{"compound": "MgHfPtZn", "space_group": "No. 131", "method": "r2SCAN meta-GGA", "remark": "doubtful", "energy relative to the ordered F-43m structure [meV/atom]": 32.58}
{"compound": "CaTiIrAl", "space_group": "P4222", "method": "DFT (PBEsol)", "energy relative to the ordered F-43m structure [meV/atom]": 99.32}
{"compound": "ZrRuCoGe", "space_group": "No. 129", "method": "RPA@PBEsol", "remark": "doubtful: it includes the strain energy of another functional's geometry", "energy relative to the ordered F-43m structure [meV/atom]": -49.74}
{"compound": "PdAgZnAl", "space_group": "P42/mmc", "method": "HSEsol", "remark": "doubtful: it includes the strain energy of another functional's geometry", "energy relative to the ordered F-43m structure [meV/atom]": 2.222}
{"compound": "AgSnBi", "space_group": "No. 131", "method": "DFT (PBEsol)", "remark": "doubtful", "energy relative to the ordered F-43m structure [meV/atom]": -13.33}
{"compound": "MgScRhPt", "space_group": "No. 131", "method": "HSE12s", "remark": "doubtful: it includes the strain energy of another functional's geometry", "energy relative to the ordered F-43m structure [meV/atom]": -11.52}
{"compound": "TaCoNiGa", "space_group": "No. 111", "method": "HSE12s", "remark": "doubtful: it includes the strain energy of another functional's geometry", "energy relative to the ordered F-43m structure [meV/atom]": -443.2}
{"compound": "TaTcIrAl", "space_group": "P-43m", "method": "HSE06 hybrid DFT", "remark": "doubtful: it includes the strain energy of another functional's geometry", "energy relative to the ordered F-43m structure [meV/atom]": 56.31}
{"compound": "NbCoNiAl", "space_group": "No. 215", "method": "DFT-LDA", "remark": "doubtful: it includes the strain energy of another functional's geometry", "energy relative to the ordered F-43m structure [meV/atom]": -5.840}
{"compound": "MgZnC", "space_group": "No. 93", "method": "r2SCAN0", "remark": "doubtful: it includes the strain energy of another functional's geometry", "energy relative to the ordered F-43m structure [meV/atom]": 77.62}
{"compound": "ZrRuCoGa", "space_group": "No. 131", "method": "MACE-MPA-0 (machine-learned potential)", "energy relative to the ordered F-43m structure [meV/atom]": 9.636}
{"compound": "IrRhZnAl", "space_group": "No. 215", "method": "HSE06 hybrid DFT", "remark": "doubtful: it includes the strain energy of another functional's geometry", "energy relative to the ordered F-43m structure [meV/atom]": -6.906}
{"compound": "LiZrCoPb", "space_group": "P4/nmm", "method": "r2SCAN meta-GGA", "remark": "doubtful: a missing or small moment may come from starting with too little spin, or none", "energy relative to the ordered F-43m structure [meV/atom]": 161.6}
{"compound": "NaSrHfNbO6", "space_group": "No. 129", "method": "HSE06 hybrid DFT", "energy relative to the ordered F-43m structure [meV/atom]": 23.50}
{"compound": "MnRhCoAl", "space_group": "No. 111", "method": "r2SCAN meta-GGA", "energy relative to the ordered F-43m structure [meV/atom]": 21.12, "Voigt-Reuss-Hill Poisson ratio ν_VRH": 0.257, "longitudinal sound velocity vl (polycrystalline) [km/s]": 6.121, "aggregate shear-wave velocity VS [km/s]": 3.503, "Debye temperature derived from elastic moduli [K]": 496.8}
{"compound": "ZrRuFeSn", "space_group": "No. 129", "method": "BLYP", "remark": "doubtful: it includes the strain energy of another functional's geometry", "energy relative to the ordered F-43m structure [meV/atom]": -5.407}
{"compound": "SrCaFeGeO6", "space_group": "No. 129", "method": "WC", "remark": "doubtful: it includes the strain energy of another functional's geometry", "energy relative to the ordered F-43m structure [meV/atom]": -30.00}
{"compound": "HfIrSb", "space_group": "No. 131", "method": "DFT-LDA", "remark": "doubtful: it includes the strain energy of another functional's geometry", "energy relative to the ordered F-43m structure [meV/atom]": 364.9}
{"compound": "ScNbMnFe", "space_group": "No. 215", "method": "r2SCAN meta-GGA", "remark": "doubtful: it includes the strain energy of another functional's geometry", "energy relative to the ordered F-43m structure [meV/atom]": -19.49}
{"compound": "HfRuRhIn", "space_group": "No. 131", "method": "r2SCAN-L", "remark": "doubtful: it includes the strain energy of another functional's geometry", "energy relative to the ordered F-43m structure [meV/atom]": -2.986}
{"compound": "KBaHgSb", "space_group": "No. 131", "method": "N12-SX", "remark": "doubtful: it includes the strain energy of another functional's geometry", "energy relative to the ordered F-43m structure [meV/atom]": 14.32}
{"compound": "MgScCuZn", "space_group": "No. 215", "method": "SCAN", "remark": "doubtful: it includes the strain energy of another functional's geometry", "energy relative to the ordered F-43m structure [meV/atom]": 52.65}
{"compound": "AuSnSb", "space_group": "No. 215", "method": "revTPSS", "remark": "doubtful: it includes the strain energy of another functional's geometry", "energy relative to the ordered F-43m structure [meV/atom]": 2.614}
{"compound": "VMnFeGa", "space_group": "P4222", "method": "DFT (PBEsol)", "energy relative to the ordered F-43m structure [meV/atom]": -11.81, "Voigt-Reuss-Hill Poisson ratio ν_VRH": 0.282, "longitudinal sound velocity vl (polycrystalline) [km/s]": 6.847, "aggregate shear-wave velocity VS [km/s]": 3.773, "Debye temperature derived from elastic moduli [K]": 554.9}